Compound & Space group & Functional & Remark & Result \\
\hline
Pd4Ag2ZnCd & P4/mmm, No. 123 & PET-MAD-S 1.6 (machine-learned potential) & - & Hill-averaged shear modulus GH 32.76 GPa; VRH-averaged elastic modulus E 90.36 GPa; C11 175.8 GPa; C12 73.78 GPa; C13 121.8 GPa; C33 136.3 GPa \\
In4Ga2N3As3 & P-4m2 & PET-MAD-S 1.6 (machine-learned potential) & - & Hill-averaged shear modulus GH 38.23 GPa; VRH-averaged elastic modulus E 100.6 GPa; C11 150.8 GPa; C12 50.85 GPa; C13 72.19 GPa; C33 126.8 GPa \\
AlTe (aluminium monotelluride) & Fm-3m, No. 225 & MACE-MPA-0 (machine-learned potential) & - & Hill-averaged shear modulus GH 24.39 GPa; VRH-averaged elastic modulus E 59.92 GPa; C11 93.25 GPa; C12 8.49 GPa; C44 16.56 GPa; Poisson's ratio (Hill) 0.228 \\
NaMnVF6 & P312, No. 149 & MACE-MPA-0 (machine-learned potential) & - & Hill-averaged shear modulus GH 18.11 GPa; VRH-averaged elastic modulus E 47.00 GPa; C11 94.40 GPa; C12 48.62 GPa; C13 18.06 GPa; C33 39.26 GPa \\
ScInSe2 & P-3m1, No. 164 & GGA-PBEsol & - & Hill-averaged shear modulus GH 21.99 GPa; VRH-averaged elastic modulus E 56.97 GPa; C11 76.27 GPa; C12 26.90 GPa; C13 29.80 GPa; C33 94.12 GPa \\
ordered Sn0.5Ge0.5 & Pmma, No. 51 & GFN1-xTB (tight binding) & - & Hill-averaged shear modulus GH 21.23 GPa; VRH-averaged elastic modulus E 57.56 GPa; Poisson's ratio (Hill) 0.356; theoretical Vickers hardness (Hv, empirical model) 3.206 GPa; speed of sound (longitudinal, polycrystalline) 4.110 km s⁻¹; aggregate shear-wave velocity VS 1.945 km s⁻¹ \\
SrTeWO6 & P3, No. 143 & PET-OMat-S (machine-learned potential) & - & Hill-averaged shear modulus GH 28.10 GPa; VRH-averaged elastic modulus E 72.44 GPa; C11 132.3 GPa; C12 71.14 GPa; C13 30.93 GPa; C33 55.84 GPa \\
Rb2NiH4 & I4/mmm, No. 139 & r²SCAN & - & Hill-averaged shear modulus GH 7.24 GPa; VRH-averaged elastic modulus E 18.80 GPa; C11 22.65 GPa; C12 10.82 GPa; C13 10.73 GPa \\
MgGa2O4 (magnesium gallium oxide) & Pnma, No. 62 & SevenNet-0 (machine-learned potential) & - & Hill-averaged shear modulus GH 70.01 GPa; VRH-averaged elastic modulus E 184.5 GPa; Poisson's ratio (Hill) 0.318; speed of sound (longitudinal, polycrystalline) 6.906 km s⁻¹; aggregate shear-wave velocity VS 3.569 km s⁻¹; Debye characteristic temperature from elastic data 555.3 K \\
Pt2MoTeSe5 & Cm, No. 8 & MACE-MPA-0 (machine-learned potential) & doubtful: it relaxed to a cell whose proportions differ from the given one's by over 8% & Hill-averaged shear modulus GH 11.09 GPa; VRH-averaged elastic modulus E 29.21 GPa; Poisson's ratio (Hill) 0.317; speed of sound (longitudinal, polycrystalline) 2.343 km s⁻¹; aggregate shear-wave velocity VS 1.212 km s⁻¹; Debye characteristic temperature from elastic data 138.8 K \\
ZrNiZnSi2 & I-4m2, No. 119 & SevenNet-0 (machine-learned potential) & - & Hill-averaged shear modulus GH 43.70 GPa; VRH-averaged elastic modulus E 120.5 GPa; C11 196.4 GPa; C12 147.0 GPa; C13 143.9 GPa; C33 226.9 GPa \\
Ca3La6BC2Pb3 & C2/m, No. 12 & MACE-MPA-0 (machine-learned potential) & - & Hill-averaged shear modulus GH 32.25 GPa; VRH-averaged elastic modulus E 81.27 GPa; Poisson's ratio (Hill) 0.260; speed of sound (longitudinal, polycrystalline) 3.955 km s⁻¹; aggregate shear-wave velocity VS 2.253 km s⁻¹; Debye characteristic temperature from elastic data 245.3 K \\
Co7Au & Fm-3m, No. 225 & BEEF-vdW & doubtful: the cell is unstable against strain in DFT & Hill-averaged shear modulus GH 74.84 GPa; VRH-averaged elastic modulus E 196.4 GPa; C11 224.9 GPa; C12 149.6 GPa; C44 118.1 GPa; Poisson's ratio (Hill) 0.313 \\
Ti2V3Mo & R-3m, No. 166 & SevenNet-0 (machine-learned potential) & doubtful: it relaxed to a cell whose proportions differ from the given one's by over 8% & Hill-averaged shear modulus GH 32.54 GPa; VRH-averaged elastic modulus E 91.31 GPa; C11 190.2 GPa; C12 124.3 GPa; C13 141.9 GPa; C33 230.9 GPa \\
Rh2NiAg3 & C2/m & MACE-MPA-0 (machine-learned potential) & - & Hill-averaged shear modulus GH 50.55 GPa; VRH-averaged elastic modulus E 135.7 GPa; Poisson's ratio (Hill) 0.342; speed of sound (longitudinal, polycrystalline) 4.473 km s⁻¹; aggregate shear-wave velocity VS 2.190 km s⁻¹; Debye characteristic temperature from elastic data 294.1 K \\
Ta2Co3Ag2 & R3m, No. 160 & MACE-MPA-0 (machine-learned potential) & - & Hill-averaged shear modulus GH 22.06 GPa; VRH-averaged elastic modulus E 62.47 GPa; C11 173.4 GPa; C12 107.1 GPa; C13 92.29 GPa; C33 186.0 GPa \\